Calculated properties

compound; symmetry; method; bulk modulus K [GPa]
cubic iridium silicide Ir2Si; Fm-3m; DFT (LDA); 288